When BeZnSTe (space group Cm, #8) ((001)-plane biaxial strain: +1.6%, cell clamped out of plane) is calculated with r2SCAN (remark: doubtful), the directionally averaged hole effective mass (harmonic mean) is 0.347 m0. When the indium zinc arsenide InZnAs (space group F-43m, #216) is calculated with SevenNet-l3i5 (machine-learned potential), the minimum optical phonon frequency ω_min at the Γ point (imaginary modes negative) is 47.31 cm-1. We ran optB86b-vdW on MoFe2Al intermetallic (space group I4/mmm, #139) and found that its net magnetization is 0.00 Bohr magnetons per atom. When the rubidium palladium nickel sulfide Rb4Pd3Ni3S8 (space group C2, #5) ((001)-plane biaxial strain: +2%, cell clamped out of plane) is calculated with PBE (remark: doubtful), the directionally averaged hole effective mass (harmonic mean) is 3.616 m0. When WMoSTe3 (space group Pmc2_1, #26) ((001)-plane biaxial strain: +3%) is calculated with HSE06@PBE (remark: doubtful: the step to a band edge, which was taken from another method's bands, may not hold here), the calculated Eg (direct) is 1.193 eV. We ran MACE-MPA-0 (machine-learned potential) on Co2Cu (space group I4/mcm) and found that its formation energy is 0.39 eV per atom. We ran PET-OMat-S (machine-learned potential) on the aluminum iron oxide AlFe3O6 (space group R3, #146) and found that its minimum optical phonon frequency ω_min at the Γ point (imaginary modes negative) is 178.3 cm-1. We ran HSE06 on cobalt blue (CoAl2O4) ((001)-plane biaxial strain: +3.6%) and found that its net magnetization is 0.00 Bohr magnetons per atom. We ran PBEsol on BeAu2 intermetallic (space group I4/mmm, #139) and found that its density is 15.96 g/cm3, its mean distance to the closest neighbouring atom is 2.495 Å, its length of lattice vector a is 2.910 Å, its c-axis length is 9.900 Å and its mean Be-site bond distance (CN = 10) is 2.578 Å. When the potassium titanium selenide K4TiSe4 (space group P-43m, #215) is calculated with LDA, the minimum optical phonon frequency ω_min at the Γ point (imaginary modes negative) is 33.02 cm-1. We ran PBE+U on hexagonal perovskite rubidium nickel chloride (uniaxially strained by +2% along [0001]) and found that its max. atomic spin moment ms is 1.689 Bohr magnetons. Measurements on unstrained RbNiCl3 (P63/mmc) find an ordered moment of 1.3 μB (for Ni, extrapolated to 0 K, neutron diffraction). When the ruthenium tungsten oxide RuWO5 (space group Amm2, #38) is calculated with PET-OMat-S (machine-learned potential) (remark: without LO-TO splitting), the highest-frequency Γ mode without LO–TO splitting is 891 cm-1. We ran LDA on AuBe5-type LuCu5 ((001)-plane biaxial strain: +2%) and found that its N(E) within ~0.2 eV of EF is 0.523 states/eV per atom. When Hg2Fe2OF6 (space group Fd-3m, #227) is calculated with r2SCAN, the net magnetization is 0.00 Bohr magnetons per atom. When ScVAs2Br2 (space group Pm, #6) is calculated with LDA (remark: doubtful), the CBM effective mass is 1.94 m0. We ran PBE+D3(BJ) on H2TaBiS6 (space group R3) (on the lattice of H2TaNbS6) and found that its mean distance to the closest neighbouring atom is 1.937 Å and its mean Bi-site bond distance (CN = 6) is 2.695 Å. When the magnesium cadmium tin oxide MgCdSnO3 (space group P3m1, #156) is calculated with PBEsol, the density is 5.487 g/cm3, the mean distance to the closest neighbouring atom is 2.124 Å, the length of lattice vector a is 3.409 Å, the c-axis length is 18.25 Å and the mean Sn-site bond distance (CN = 4) is 2.311 Å. We ran r2SCAN+D3(BJ) on Mo4S3Se4Te (space group Cm, #8) and found that its V/N is 20.1 Å³ per atom. We ran HSE06 on a sheet of zirconium hafnium sulfide ZrHf3S8 (lattice fixed to that of ZrPb3S8) and found that its ionization energy is 7.25 eV. We ran r2SCAN on B2 MgSc (space group Pm-3m, #221) (uniaxially strained by -1.6% along [110]) and found that its calculated energy gap is 0.00 eV. We ran PBEsol on Sn3C2Si (space group P3m1, #156) and found that its formation energy is 0.42 eV per atom. We ran PBEsol on Ti4ZnPbC2 (space group P-6m2) (remark: doubtful: it includes the strain energy of another functional's geometry) and found that its formation energy is -0.62 eV per atom. When W2Mo2Se3Te5 (space group Pm, #6) ((001)-plane biaxial strain: -1.5%) is calculated with r2SCAN+D3(BJ), the N(E) within ~0.4 eV of EF is 0.238 states/eV per atom, the ΔE vs. the undeformed cell is 5.990 meV per atom and the average in-plane stress (tensile positive) is -2.792 GPa. We ran r2SCAN on MgPt intermetallic (space group R-3m, #166) and found that its N(E) within ~0.2 eV of EF is 0.412 states/eV per atom, its Fermi velocity averaged over the Fermi surface is 8.609 10⁵ m/s and its energy relative to the P213 phase is 155.8 meV per atom.